Simulation summary

Within PBEsol on HSE06 geometries, P substituting for Al in α-Al2O3 (charge -1, spin 1/2, about C3 symmetry, nucleus: Al with 6 O at 1.85 to 1.99 Å, 4.62 Å from the atom with the most spin, mean of 3 alike) is found to have a ²⁷Al nuclear quadrupole coupling constant (NQCC) of 2.34 MHz and a local spin population from Voronoi analysis of 0.001 electrons.